PET-OMat-S (machine-learned potential) predicts that CsICl6 (space group R-3m) (remark: without LO-TO splitting) has a highest Γ-point phonon frequency of 275 1/cm.

MS0 gives Te substituting for Bi (5-fold site) in BiAt (space group C2/m) (1 in 12) (remark: doubtful: it includes the strain energy of another functional's geometry) an energy of substitution of 1.0 eV.

PET-OMat-S (machine-learned potential) gives tetragonal AlInCu2Se4 (space group I-42m) (remark: without LO-TO splitting) a highest Γ-point phonon frequency of 351 1/cm.

PET-OMat-S (machine-learned potential) predicts that CaPb4Te2Se3 (space group Cm) has a highest phonon frequency at q = 0 for the cell used in the calculation of 171.3 1/cm and an E_mix (ref. CaPb4Te5 and CaPb4Se5, both I4/m) of 17.30 meV atom⁻¹.